r2SCAN+rVV10 gives WV3Se7Te [P3m1] (remark: doubtful: it includes the strain energy of another functional's geometry) a ΔHf of -0.70 eV atom⁻¹.
PBE gives Cd3B2Pb3C2 [P-6m2] a ΔHf of 1.16 eV atom⁻¹.
PBE gives In2AsSb [P-4m2] a ΔHf of -0.17 eV atom⁻¹.
SevenNet-0 (machine-learned potential) gives BeY2P2S [P-6m2] a ΔHf of -1.07 eV atom⁻¹.